Computed values

Cu2ZnMn(AsO4)2 in P-1
functional: r²SCAN+U
magnetic moment: 0.00 μB/atom

AlPO4-34
functional: DFT (r2SCAN)
formation energy: -2.84 eV/atom
measured: AlPO4 (phase not stated): formation enthalpy = -1733.8 kJ/mol (single crystal, 298 K)

Nb3Mo2C in P21/m
functional: DFT (r2SCAN)
density: 8.74 g/cm³
energy above competing phases: 65 meV/atom
cohesive energy: 6.65 eV/atom
states at Fermi level: 0.47 per eV per atom

hexagonal YFe3Al2 in #191, double counting: fixed, bands: r2scan, kelvin: 600
functional: r²SCAN+DMFT at 600 K with a fixed double counting
magnetic ions' share of the states at the poorer edge of the gap by DMFT, taken as 0 if there is no gap or a wide band sets it: 0.00 %